MgGa6 (space group P4/mmm) was studied in r²SCAN, where its Im ε_inter at ħω = 3 eV equals 9.0 and its Im ε_inter at ħω = 5 eV equals 2.1.

Within r²SCAN, orthorhombic Ba3Zn10In (space group Immm, no. 71) is found to have a C_abs/V of a small sphere in water (400–700 nm) of 16 μm²/μm³ and a C_abs/V of a small sphere in water (700–1350 nm) of 4.0 μm²/μm³.

Within r²SCAN, orthorhombic Pd6Al5 (space group Immm, no. 71) is found to have a heat of formation of -0.82 eV atom⁻¹.

trigonal Mn2Ru(CN)6 (space group P-31m, no. 162) was studied in r²SCAN, where its average QTAIM atomic volume of Mn equals 10.5 Å^3, its average QTAIM atomic volume of Ru equals 12.8 Å^3, its average QTAIM atomic volume of C equals 11.0 Å^3 and its average QTAIM atomic volume of N equals 18.0 Å^3.

Within r2SCAN+rVV10, tetragonal Ba2SrSnN (space group P4/mmm, no. 123) is found to have a barium site moment of 0.03 Bohr magnetons, a tin site moment of 0.24 Bohr magnetons and a nitrogen site moment of 0.31 Bohr magnetons.

Within r2SCAN+rVV10, tetragonal RbNaS (space group P4/nmm, no. 129) is found to have a ⟨q_Bader⟩(Rb) of 0.77 e, a ⟨q_Bader⟩(Na) of 0.82 e and a ⟨q_Bader⟩(S) of -1.59 e.

cubic TaMn4Ru (space group F-43m, no. 216) was studied in r²SCAN, where its electronic density of states at the Fermi level N(EF) equals 0.63 per eV per atom.

tetragonal Sr2NiPt3Sb4 (space group P-4m2, no. 115) was studied in r²SCAN, where its worst-axis resistivity scaling figure of merit ρ0 × λ equals 36.0 ×10⁻¹⁶ Ω m².